PBEsol on HSE06 geometries run on 2H-aluminum nitride, H in an interstitial position (Hᵢ), charge 0, spin 1/2, about C3v symmetry, nucleus: Al with 4 N at 1.89 to 1.92 Å and 1 H at 1.97 Å, 1.97 Å from the atom with the most spin, mean of 3 alike (remark: this charge is never the stable one; the isotropic part lacks core polarization) finished: isotropic ²⁷Al hyperfine coupling a = 0.40 MHz, axial ²⁷Al hyperfine coupling b (A∥ = a + 2b) = 1.58 MHz
r2SCAN on HSE06 geometries run on corundum (alumina), Cu in an interstitial position (Cuᵢ), charge +3, spin 1, about S6 symmetry, nucleus: Al with 6 O at 1.80 to 1.98 Å, 2.28 Å from the atom with the most spin, mean of 2 alike (remark: the isotropic part lacks core polarization) finished: isotropic ²⁷Al hyperfine coupling a = -4.71 MHz, axial ²⁷Al hyperfine coupling b (A∥ = a + 2b) = 0.66 MHz